DFT results

- Li2C2N8·2H2O [P-1]: r2SCAN+D4 bulk elastic modulus 34 GPa
- Hf3C2O (310) surface [C2/m, no. 12]: r2SCAN meta-GGA electron work function 2.53 eV
- Nb16Mo8Cr8H [Amm2], no spin: r2SCAN meta-GGA ΔEf 0.11 eV per atom
- AgCd2InSe2S2 [Cm, no. 8]: r2SCAN+rVV10 mass density 5.29 g/cm³, signed distance to the hull of all other phases (positive above) 47 meV per atom, cohesive energy 3.11 eV per atom
- wolframite-type MgWO4: G₀W₀@r2SCAN, before the exciton computed G0W0 band gap without excitonic effects 5.40 eV
- FeNiSi (210) surface [Pnma, no. 62]: PET-MAD, on structures that it relaxed and DFT didn't (remark: on (210), O next to Fe, H to Fe and Ni) dissociative adsorption barrier of gas-phase H2O (MLIP, on MLIP-relaxed structures) 0.40 eV, H2O dissociation barrier from the adsorbed state, with energies and relaxed structures from a machine-learned interatomic potential 0.98 eV, transition-state energy for H2O dissociation (MLIP energies and geometries) 0.40 eV
- Na2Ca2(CO3)3 [Amm2]: r2SCAN+rVV10 ΔEf -2.28 eV per atom
- NaGeSiN3 [Cm, no. 8]: HSE06+D3 ΔEf -0.80 eV per atom
- 1T-ZrS2 [P-3m1]: r2SCAN meta-GGA shear modulus G 20 GPa, Young modulus 47 GPa
- HgZn2Se3 [Cc, no. 9], Li-on-Zn substitution (LiZn): the study of a defect (r2SCAN+rVV10, against HSE06's band edges) defect formation energy for a midgap Fermi level, minimized over the allowed atomic chemical potentials 0.16 eV
- ThCr2Si2 [I4/mmm, no. 139], no spin: r2SCAN meta-GGA volume 16.7 Å^3/atom
- La32PN31 [P4mm]: r2SCANh net spin moment 0.00 μB per atom
- NiRu2Al3 [Cmmm], (100) surface, no spin: r2SCAN meta-GGA surface formation energy 2.48 J/m^2
- Ca2Nd2NiMnO8 [P2_1, no. 4]: r2SCAN meta-GGA volume 12.3 Å^3/atom
- YScSe3 [Cmcm]: r2SCANh ΔEf -2.12 eV per atom
- CsCd2Cl5 [Cmcm]: r2SCAN+rVV10 mass density 4.03 g/cm³, signed distance to the hull of all other phases (positive above) 44 meV per atom, cohesive energy 2.91 eV per atom
- Ti2SnO6 [Pnnm, no. 58]: r2SCAN meta-GGA net spin moment 0.00 μB per atom
- Sc4SnN3 [P63/mmc], (0001) surface: r2SCAN meta-GGA surface formation energy 1.99 J/m^2
- KNd2NbO6 [C2/m]: r2SCAN meta-GGA (remark: 4f moments left out) net spin moment 0.00 μB per atom
- NaAg4F5 [I4/m]: HSE06 hybrid DFT computed VBM–CBM gap 1.75 eV
- La3YO6 [R-3, no. 148]: r2SCAN meta-GGA mass density 5.71 g/cm³, signed distance to the hull of all other phases (positive above) 3 meV per atom, cohesive energy 7.02 eV per atom
- ThAl3 (30-31) surface [P6_3/mmc, no. 194]: DFT (PBEsol) surface formation energy 1.40 J/m^2
- Li2Ag6Al (111) surface [P4_2/mnm, no. 136]: r2SCAN meta-GGA surface formation energy 0.99 J/m^2
- BaGa2Se2S2 [Cccm, no. 66]: r2SCAN+rVV10 mass density 4.37 g/cm³, signed distance to the hull of all other phases (positive above) 11 meV per atom, cohesive energy 4.17 eV per atom
- Ni5B2 (30-1) surface [C2/c, no. 15], no spin: r2SCAN meta-GGA surface formation energy 2.68 J/m^2
- ScInSe2 (0001) surface [R-3m, no. 166]: the study of adsorption in HSE06+D4 (starting from r2SCAN+rVV10's structures) energy change on hydrogen adsorption using the HSE06 hybrid functional with Grimme's D4 dispersion 1.24 eV
- TiMnAs [P-62m, no. 189]: r2SCAN+rVV10 volume 14.5 Å^3/atom
- ZrTaN3 [Ibca]: r2SCAN meta-GGA ΔEf -1.54 eV per atom
- GaAlP2 [P-4m2, no. 115]: the study of doping limits (r2SCAN, against HSE06's band edges) n-type Fermi-level limit below EC -0.50 eV, p-type Fermi-level pinning energy above the valence-band maximum -0.26 eV, doping limit (lesser of n-type and p-type) -0.50 eV
- Ca3Al2O6 [P1, no. 1]: HSE06 hybrid DFT net spin moment 0.00 μB per atom
- Ba3Al3N5 [P-1, no. 2]: G₀W₀@r2SCAN one-shot GW band gap 3.04 eV
- NdFe2SiC [Cmcm, no. 63]: r2SCAN meta-GGA ΔEf -0.35 eV per atom